r2SCAN+rVV10 run on adsorbate-free Si(001)-(2x1), gain peak (mostly the antisymmetric Ge-H stretch of GeH3 bonded to Ge) in the infrared difference spectrum (after less before, reacting groups only, field normal to the surface, 20 cm-1 line width) of the step GeH4(g) → GeH3* + H* (at neighbouring atoms of two dimers in one row (bare Ge and bare Ge)), lateral cell size 2.4 nm² (remark: the product may have lower forms) finished: harmonic wavenumber = 2152 cm-1
GGA-PBEsol run on α-cristobalite SiO2(101) with a single-silanol density of 4.9 nm⁻², band of the torsion of OH bonded to Hf (one mode per cell) at the reacting site after the step Hf-O-H* + HfCl4 → Hf-O-HfCl3* + HCl (earlier: HfCl4 binds at O-H and loses Cl as HCl, then H2O replaces the grafted group's Cl with OH, releasing HCl (three times)), lateral cell size 1.6 nm² (remark: such values missed their lab check in r2SCAN+rVV10; the product may have lower forms; less sure, as it couples to atoms that were held) finished: harmonic wavenumber = 342 cm-1